[r2SCAN] Gd-Pd-Ga compound GdPd2Ga (space group Pnma, no. 62): magnitude of e²qQ/h at the Pd site = 103 MHz, Pd NQR frequency ν_NQR (highest line) = 28.2 MHz, Ga-site V_zz = 4.88 ×10²¹ V/m², η of the EFG at Ga = 0.10, magnitude of e²qQ/h at the Ga site = 20.2 MHz, Ga NQR frequency ν_NQR (highest line) = 10.1 MHz